According to DFT (r2SCAN), the (S(As) + H(i)) complex in CuAu-I ordered In0.5Ga0.5As in P-4m2 (In and Ga in alternate (001) planes (the real alloy is mostly random), charge 0) (remark: such values missed their lab check, which had only other elements; one k-point can split like atoms by about 0.3 eV) has a Ga 2p binding energy shift relative to defect-free bulk in the initial-state approximation (single atom 1.0 Å from the defect centre) of -0.77 eV, a Ga 2p binding energy shift relative to defect-free bulk in the initial-state approximation (single atom 4.1 Å from the defect centre) of 0.18 eV, an initial-state In 3d core-level binding energy shift relative to the pristine crystal, averaged over 2 atoms at 4.2 Å from the defect center (lower value of 2 inequivalent site types at that distance) of -0.11 eV, an average initial-state In 3d core-level shift (CLS, binding-energy scale) from pristine bulk for 2 atoms in the shell 4.2 Å from the defect center, higher in value of the shell's 2 environments of 0.33 eV and a Ga 2p binding energy shift relative to defect-free bulk in the initial-state approximation (single atom 4.3 Å from the defect centre) of -0.15 eV.